When CsRbLiCdF₆ [F4̄3m, No. 216] is calculated with MS0 (remark: doubtful: the cell and its end members may not have kept one structure), the energy of mixing ΔE_mix (reference states: Rb₂LiCdF₆ and Cs₂LiCdF₆, both in space group Fm3̄m) is 4.859 meV atom⁻¹.